La2NVZn (P4/mmm)
functional: r2SCAN meta-GGA
reflectance (450 nm): 58 %
reflectance (550 nm): 53 %
reflectance (633 nm): 52 %
reflectance (650 nm): 53 %

Ca2Ge3MnPd4 (P-4m2)
functional: r2SCAN meta-GGA
field gradient Vzz (Ca): 0.82 ×10²¹ V/m²
field gradient's asymmetry (Ca): 0.57
quadrupole coupling size (Ca): 0.810 MHz
highest NQR line (Ca): 0.168 MHz
field gradient Vzz (Mn): 1.77 ×10²¹ V/m²
field gradient's asymmetry (Mn): 0.00